r2SCAN+U run on TiTaO4 [I41md] finished: modulus of rigidity (G) = 102 GPa, Young's modulus E = 266 GPa, Poisson's coefficient ν = 0.30, ρ_calc = 7.09 g/cm3, bulk modulus = 225 GPa, AU = 1.4
r²SCAN run on Zr3Ta3N [Fd-3m] finished: 4d-projected electron count per Zr site in the occupied bands = 2.9, centre of gravity of the occupied Zr 4d states with respect to the Fermi energy = -1.80 eV, 5d-projected electron count per Ta site in the occupied bands = 4.1, centre of gravity of the occupied Ta 5d states with respect to the Fermi energy = -1.63 eV, 2p-projected electron count per N site in the occupied bands = 4.1, centre of gravity of the occupied N 2p states with respect to the Fermi energy = -4.09 eV
r²SCAN run on CuMgPdO4 [Imma] finished: Cu–O nearest-neighbor distance = 1.97 Å, Mg–O nearest-neighbor distance = 1.98 Å, Pd–O nearest-neighbor distance = 2.00 Å
r2SCAN+rVV10 run on PdRb₄SbCl₁₂ [P4/mmm] finished: EFG Vzz (Rb) = -0.53 ×10²¹ V/m², rubidium electric field gradient (EFG) asymmetry parameter = 0.73, size of the Rb NMR quadrupolar coupling CQ = 1.72 MHz, highest-frequency Rb NQR line = 0.932 MHz, EFG Vzz (Sb) = 1.08 ×10²¹ V/m², antimony electric field gradient (EFG) asymmetry parameter = 0.00
r2SCAN + spin-orbit coupling run on Hg₂TlKF₈ [P2/m] finished: electronic band gap at the r2SCAN+SOC level = 2.02 eV
r2SCAN+rVV10 run on ThCa₆Te₈ [Fm3̄m] finished: normalized first moment of the occupied Te 5p projected density of states about the VBM = -1.54 eV
r²SCAN run on ordered Sr₀.₂Ca₀.₈S [C2/m] finished: energy offset between the first and second valence bands = 0.00 eV
r2SCAN+rVV10 run on C₁₂H₂₀N₂O₂ [C2/c] finished: conduction-band effective mass = 18.00 m₀